DFT results

## CaMg4S5 [C2/m]
r²SCAN results
CBM effective mass: 0.56 m₀

## tetragonal NpSbTe [#129], 237Np Mössbauer spectrum
r2SCAN+rVV10 results
Np Mössbauer isomer shift with respect to NpAl2: 25 mm/s

## monoclinic Sr2GeS4 [#11]
r2SCAN+rVV10 results
elastic modulus c44: 18.7 GPa
elastic modulus c55: 30.1 GPa
elastic modulus c66: 9.1 GPa
elastic modulus c15: -15.2 GPa
elastic modulus c25: 1.8 GPa
elastic modulus c35: 5.8 GPa

## trigonal YbAg2Se2 [#164]
r²SCAN results
mean Bader basin volume V_Bader of Ag: 20.7 Å3
mean Bader basin volume V_Bader of Yb: 16.8 Å3
mean Bader basin volume V_Bader of Se: 28.1 Å3

## hexagonal TbIrIn [#189]
r²SCAN results
atomic volume: 21.3 Å3/atom

## Y7AsS5 [Cmcm]
r²SCAN results
net magnetic moment μ: 0.05 μ_B/atom

## LaTi2Sn [Cmcm]
r²SCAN results
volume dependence of the magnetic moment, ∂ln m/∂ln V: 2.44
bulk modulus (K): 72.1 GPa

## tetragonal NbWMo14 [#123]
r²SCAN results
imaginary dielectric function ε_2 (interband only) at 0.5 eV: 32
imaginary dielectric function ε_2 (interband only) at 0.75 eV: 23
imaginary dielectric function ε_2 (interband only) at 1 eV: 23
imaginary dielectric function ε_2 (interband only) at 1.25 eV: 22
imaginary dielectric function ε_2 (interband only) at 1.5 eV: 27
imaginary dielectric function ε_2 (interband only) at 2 eV: 30